DFT results

rSCAN gives NbYSe₂Te₂ [P6̄m2, hexagonal] a DOS within ~0.2 eV of EF of 0.904 states/eV per atom.
PBEsol predicts that ordered Si₁.₅Sn₀.₅C [I4̄m2, tetragonal] has a DOS within ~0.2 eV of EF of 0.259 states/eV per atom.
PBEsol gives Fe₂CaP₂ [I4/mmm, tetragonal] (with the lattice vectors of BaFe₂P₂) a DOS within ~0.2 eV of EF of 0.595 states/eV per atom, an intraband plasma frequency ωp (isotropic average) of 3.083 eV, an ab-plane unscreened plasma frequency of 3.418 eV, a free-carrier plasma energy in the c direction of 2.269 eV, a mean ρ0 × λ over crystal directions of 18.08 10⁻¹⁶ Ω m² and a basal-plane ρλ of 14.89 10⁻¹⁶ Ω m².
PBE gives 1T-TiSe₂ [P3̄m1, trigonal] a DOS within ~0.2 eV of EF of 0.312 states/eV per atom and a mean magnitude of the group velocity on the Fermi surface of 4.168 10⁵ m/s.
PBE predicts that Cu₃Cd₃P₄ [P4̄2m, tetragonal] has a DOS within ~0.2 eV of EF of 0.519 states/eV per atom.
LAK predicts that Ta3TiC4 [Cmmm] has a DOS within ~0.2 eV of EF of 0.298 states/eV per atom.
PBEsol predicts that CsCl-type LaZn [Pm-3m] (-3% biaxial strain in the (111) plane, other dimensions held) has a DOS within ~0.2 eV of EF of 1.011 states/eV per atom and a mean magnitude of the group velocity on the Fermi surface of 4.369 10⁵ m/s.
PW91 predicts that FePt₃ [Pm3̄m, cubic] (with the lattice vectors of Pt₃Sn) has a DOS within ~0.2 eV of EF of 1.101 states/eV per atom, a mean magnitude of the group velocity on the Fermi surface of 2.864 10⁵ m/s, a spin polarization around the Fermi energy of -36.39 % and a maximum local spin moment of 3.426 μ_B. Experimentally, unstrained FePt3 (Pm-3m) has an ordered moment of 3.3 μB (for Fe).
revTPSS predicts that ZrSnTe4 [P3m1] (+1.6% biaxial strain in the (0001) plane) has a DOS within ~0.2 eV of EF of 0.367 states/eV per atom.
revPBE gives NaCl-type BiLa a DOS within ~0.2 eV of EF of 0.144 states/eV per atom.
r2SCAN gives AuCoSi₂ [Pmn2₁, orthorhombic] a DOS within ~0.2 eV of EF of 0.352 states/eV per atom.
PBEsol predicts that NiCoIrW [Pmmm, orthorhombic] has a DOS within ~0.2 eV of EF of 0.728 states/eV per atom and a mean magnitude of the group velocity on the Fermi surface of 2.547 10⁵ m/s.
PBE gives a free-standing 2D crystal of ordered Sn₀.₅Ge₀.₅STe₀.₅Se₀.₅ (uniaxial strain εyy = +3%, y in-plane and ⊥ shortest lattice vector) a DOS within ~0.2 eV of EF of 0.265 states/eV per atom, a strain energy per atom of 5.919 meV/atom and a uniaxial stress (tension positive) of 1.541 N/m.
LDA gives Cu₂BeSiC₂ [P6̄m2, hexagonal] a DOS within ~0.2 eV of EF of 0.225 states/eV per atom.
PBE predicts that Si₅C₃Ge₂ [Imm2, orthorhombic] (at p = 6 GPa) has a DOS within ~0.2 eV of EF of 0.172 states/eV per atom.
r2SCAN predicts that a sheet of TaSSe has a DOS within ~0.2 eV of EF of 0.561 states/eV per atom.